Calculated properties

(-111)-oriented β-ZrF4 surface, reaction Zr* + 4 F* + 3 CH4(g) → Zr vacancy + ZrF(CH3)3(g) + 3 HF(g) at a top Zr atom (originally bonded to 6 F), surface area of 1.80 nm² per cell
functional: RPBE//r2SCAN+rVV10
remark: r2SCAN+rVV10 missed its lab check on which materials etch
overall reaction energy per atom removed: 7.77 eV

(100) facet of HfF4, reaction Hf* + 4 F* + 3 SiI4(g) → Hf vacancy + HfFI3(g) + 3 SiFI3(g) at a top Hf atom (originally bonded to 6 F), surface area of 1.52 nm² per cell
functional: r2SCAN+rVV10
remark: this method missed its lab check on which materials etch
overall reaction energy per atom removed: 2.91 eV

bare (0001) face of alpha-phase Al2O3, reaction Al* + 3 H(Me2amd)(g) → Al vacancy holding 3 H + Al(Me2amd)3(g) (Me2amd = N,N'-dimethylacetamidinate) at a top Al atom (originally bonded to 3 O), surface area of 1.37 nm² per cell
functional: r2SCAN+rVV10
remark: this method missed its lab check on which materials etch
overall reaction energy per atom removed: -1.08 eV

chlorinated m-HfO2(-111) with 9.2 Cl/nm², reaction Hf* + 4 Cl* + 2 C2H6(g) → Hf vacancy + HfCl2(C2H5)2(g) + 2 HCl(g) at a top Hf atom (originally bonded to 4 O and 3 Cl), surface area of 1.31 nm² per cell
functional: ωB97M-V//r2SCAN+rVV10
remark: r2SCAN+rVV10 missed its lab check on which materials etch; includes the strain of a crowded layer; may include a rearrangement of the surface
overall reaction energy per atom removed: 6.10 eV